Calculated properties

| crystal | space group | case | theory | work function Φ [eV] |
|---|---|---|---|---|
| AlNbTiW(110) surface | F-43m | 6.7 Å film | r2SCAN meta-GGA | 4.51 |
| YZn3 | - | (001) film, about 10 Å thick, with Hg for the outermost Zn | optB88-vdW | 3.85 |
| CaRhSi | P4/nmm | (100) surface, 4.1 Å film | HSE06 hybrid DFT | 3.28 |
| CZr<sub>3</sub> | - | film with its surfaces parallel to the (11-20) planes, about 8 Å thick, with Ta for the outermost Zr | DFT-LDA | 3.38 |
| Mo<sub>2</sub>NbW(110) surface | F-43m | 6.7 Å film | r2SCAN meta-GGA | 4.70 |
| Ru<sub>5</sub>Si<sub>4</sub>Ta(110) surface | P4/mmm | 8.2 Å film | vdW-DF-C09 | 4.71 |
| AgGaSc(100) surface | Immm | 4.5 Å film | r2SCAN meta-GGA | 4.15 |
| Au<sub>3</sub>KSn<sub>3</sub>(100) surface | Pmmn | 9.3 Å film | vdW-DF-C09 | 3.73 |
| GaMgRu(110) surface | I4mm | 13.5 Å film | HSE06 hybrid DFT | 4.19 |
| NiPd | - | film with its surfaces parallel to the (11-20) planes, about 8 Å thick, with Fe for the outermost Pd | DFT (PBEsol) | 4.26 |
| MgZr4Zn | P4/mmm | (110) surface, 6.6 Å film | DFT-LDA | 3.28 |
| RuTa | - | film with its surfaces parallel to the (010) planes, about 10 Å thick, with Cu for the outermost Ru | HSE12s | 4.62 |